- amorphous InGaZnO4, O atom (neighbours Ga at 1.98 Å (which has 4 O), In at 2.10 Å (5 O), Zn at 2.14 Å (4 O), In at 2.18 Å (5 O); 2.45 Å from the defect) at interstitial H (charge -1; as H on metal; nearest metals Zn at 1.7 Å, Ga at 1.8 Å, Zn at 2.7 Å, Ga at 2.9 Å and Zn at 3.0 Å): LAK ΔSCF on r2SCAN geometries (remark: not checked against measurements; a learned potential made the glass; usually not the lowest form at this charge; without the cell's charged background, about 0.2 eV higher per unit of positive charge) core-level O 1s binding-energy shift (relative to its element's mean in the defect-free film) -0.13 eV